{"compound": "surface reaction BH₃* + Cl* ⟶ BH₂* + HCl* on the Ir(111) slab", "method": "harmonic transition-state theory on r2SCAN+rVV10//rev-vdW-DF2", "remark": "the same calculation in rev-vdW-DF2 missed its lab check on barriers; only an estimate, as no saddle converged", "log10 of the forward rate constant in s⁻¹ (200 °C, per site at unit coverages)": 0.1, "log10 of the forward rate constant in s⁻¹ (300 °C, per site at unit coverages)": 2.5, "log10 of the forward rate constant in s⁻¹ (400 °C, per site at unit coverages)": 4.2, "log10 of the backward rate constant in s⁻¹ (300 °C, per site at unit coverages)": 12.0}